ordered WS₀.₇₅Se₁.₂₅ (space group #156), P3m1 site ordering, fraction of unlike pairs = 10%
functional: GFN1-xTB (tight binding)
total energy with respect to the P3m1 configuration with 30% unlike-atom pairs: -1.295 meV per atom

GaScZn₃O₆ (space group #160)
functional: SevenNet-l3i5+D3(BJ) (machine-learned potential)
elastic tensor component C44: 40.92 GPa